| Crystal | Symmetry | Case | Method | Remark | Result |
|---|---|---|---|---|---|
| BaAl4O7 | Pmn21 | Ti on Al's site, site 4b at 0.12 0.68 0.48 | r2SCAN with HSE06 band edges | - | number of unpaired electrons in the +1 charge state 0.00; number of unpaired electrons in the 0 charge state 1; number of unpaired electrons in the -1 charge state 0.00 |
| Cu2HfSe3 | C2/m | copper on the hafnium site | r2SCAN with HSE06 band edges | further charges may be stable | number of unpaired electrons in the -2 charge state 1 |
| CuInTe2 | I-42d | Te vacancy | r2SCAN+rVV10 with HSE06 band edges | - | number of unpaired electrons in the 0 charge state 0.00; number of unpaired electrons in the -1 charge state 1; number of unpaired electrons in the -2 charge state 0.00 |
| BaYAgSe3 | Cmcm | vacancy on the selenium sublattice, 8f site, fractional coordinates 0, 0.36, 0.05 | r2SCAN+rVV10 with HSE06 band edges | further charges may be stable | number of unpaired electrons in the +2 charge state 0.00; number of unpaired electrons in the +1 charge state 1; number of unpaired electrons in the 0 charge state 0.00 |